r2SCAN run on BiCaSbB2O7 [R3, no. 146] finished: volume = 13 Å³/atom
PBEsol run on RuAsS [P2_1, no. 4] (remark: doubtful) finished: electron effective mass = 1.84 m_e
r2SCAN run on ZnCa4O5 [I4, no. 79], +1.5% biaxial strain in (001), no Poisson relaxation finished: theoretical band gap = 3.6 eV
revPBE0 run on Al6Se5S [P3m1, no. 156], at p = 0.5 GPa finished: theoretical smallest direct gap = 3.900 eV
PBEsol run on Ga3Zn3Hf [R-3m, no. 166], -1% biaxial strain parallel to (0001) finished: volume = 17 Å³/atom
HSE06 run on Mg5HgSe4Te2 [P3m1, no. 156] finished: volume = 29 Å³/atom
PET-OMat-S (machine-learned potential) run on BeHgZn3Se5 [C222], C2 order with 40% unlike pairs finished: volume = 24 Å³/atom
vdW-DF2 run on Ga2Ir2ScSr [P-3m1, no. 164] finished: elastic constant C33 = 87.48 GPa, elastic constant C44 = 26.82 GPa, Poisson's ratio (Hill average) = 0.326, longitudinal speed of sound in a polycrystal = 3.625 km/s, transverse speed of sound in a polycrystal = 1.841 km/s, elastic Debye temperature = 219.3 K